Q: What does r2SCAN+rVV10 give for InCuSe2 in No. 156?
A: The rms displacement of Cu along c at 298 K is 0.155 Å, the root-mean-square displacement of copper perpendicular to the c axis at 298 K is 0.145 Å, the rms displacement of In along c at 298 K is 0.117 Å, the root-mean-square displacement of indium perpendicular to the c axis at 298 K is 0.122 Å, the rms displacement of Se along c at 298 K is 0.111 Å and the root-mean-square displacement of selenium perpendicular to the c axis at 298 K is 0.120 Å.

Q: What does r²SCAN give for AlPt2CaSi in No. 119?
A: The Pt-site Vzz is 11.3 ×10²¹ V/m² and the Pt quadrupolar asymmetry parameter ηQ is 0.91.

Task: estimate the r²SCAN result for Zn3AuY3 in No. 44.
Answer: Au-site Vzz 37.1 ×10²¹ V/m², Au quadrupolar asymmetry parameter ηQ 0.35, modulus of the gold nuclear quadrupole coupling e²Qq/h 491 MHz and highest zero-field quadrupole resonance frequency of the Au nuclei 250 MHz

Task: estimate the r2SCAN with spin–orbit coupling result for p-type carriers in ordered Mg0.2Zn0.8Se in No. 156.
Answer: maximum S²σ/τ at 300 K 3.5 ×10¹⁰ W/(m K² s), maximum S²σ/τ at 600 K 11 ×10¹⁰ W/(m K² s) and maximum S²σ/τ at 900 K 24 ×10¹⁰ W/(m K² s)

Task: estimate the r2SCAN+rVV10 result for Al2MgTeSe3 in No. 1.
Answer: rms displacement of Te along the a axis at 298 K 0.108 Å, Te rms displacement from equilibrium along b, ⟨u_b²⟩^(1/2), at 298 K 0.108 Å, rms displacement of Te along c at 298 K 0.118 Å, rms displacement of Se along the a axis at 298 K 0.110 Å, Se rms displacement from equilibrium along b, ⟨u_b²⟩^(1/2), at 298 K 0.110 Å and rms displacement of Se along c at 298 K 0.104 Å

Task: estimate the r2SCAN+rVV10 result for iridium-193 Mössbauer spectra of BiIrSr2N in No. 123.
Answer: electric quadrupole splitting at the iridium nucleus -8.82 mm/s, Ir-site Vzz -57.2 ×10²¹ V/m² and Ir quadrupolar asymmetry parameter ηQ 0.00

Q: What does r2SCAN+U+rVV10 shifted to the HSE06 gap give for PdFeBr6 in No. 12?
A: The direct absorption coefficient at 589 nm is 50 per μm.

Task: estimate the r2SCAN+rVV10 result for NbAs(001)/Cu3VS4(100).
Answer: minimum interfacial distance 3.11 Å and dipole potential step across the interface -0.54 eV